formula  space group  functional  remark  result
Na2Mg2PSb  P4mm  r²SCAN  -  hole mass (harmonic mean over directions) 0.495 m_e
InFeB2O6  R-3  r²SCAN+rVV10  not the ground state  hole mass (harmonic mean over directions) 1.741 m_e; largest spin moment on one atom 4.133 μB
TaRuAs  F-43m  MS2  -  hole mass (harmonic mean over directions) 0.632 m_e
CsRb3Pt2H4  Amm2  PBEsol  -  hole mass (harmonic mean over directions) 0.781 m_e; shear modulus (Hill average) 7.85 GPa; Young's modulus (Hill average) 20.37 GPa; highest zone-centre vibration of the computed cell 1982 cm⁻¹; Poisson's ratio (Hill average) 0.298; longitudinal speed of sound in a polycrystal 2.202 km/s
In2AlPAs2  P3m1  PBEsol  -  hole mass (harmonic mean over directions) 0.106 m_e; shear modulus (Hill average) 32.22 GPa; Young's modulus (Hill average) 82.81 GPa; elastic constant C11 113.4 GPa; elastic constant C12 42.64 GPa
Ca4As2BrI  R-3m  AM05  -  hole mass (harmonic mean over directions) 0.569 m_e
Sr2CaTe3  P-3m1  HLE17  -  hole mass (harmonic mean over directions) 0.453 m_e
PbInFeF6  P3m1  r²SCAN+rVV10  -  hole mass (harmonic mean over directions) 1.925 m_e; largest spin moment on one atom 4.104 μB
MgHgZn2Te4  I-42m  r²SCAN  -  hole mass (harmonic mean over directions) 0.254 m_e; highest zone-centre vibration of the computed cell 269.3 cm⁻¹
B4As3P  P-43m  MS1  -  hole mass (harmonic mean over directions) 0.271 m_e; energy of mixing from BP and BAs in the F-43m structure 11.82 meV/atom
Y2ScInN4  Cmmm  PBEsol  -  hole mass (harmonic mean over directions) 0.369 m_e; shear modulus (Hill average) 116.3 GPa; Young's modulus (Hill average) 286.4 GPa; Poisson's ratio (Hill average) 0.231; longitudinal speed of sound in a polycrystal 7.318 km/s
CsPN2  Fd-3m  LAK  doubtful  hole mass (harmonic mean over directions) 0.722 m_e
LaAgCdP2  P3m1  TASK  -  hole mass (harmonic mean over directions) 0.309 m_e
Li2ZnGeS4  I-42m  r²SCAN  doubtful  hole mass (harmonic mean over directions) 1.354 m_e
BaAlInO4  P6_3  PBEsol+D3(BJ)  doubtful  hole mass (harmonic mean over directions) 2.295 m_e
Na2La2SSe3  P3m1  PBEsol  -  hole mass (harmonic mean over directions) 0.796 m_e; shear modulus (Hill average) 15.53 GPa; Young's modulus (Hill average) 40.93 GPa; elastic constant C11 78.31 GPa; elastic constant C12 24.95 GPa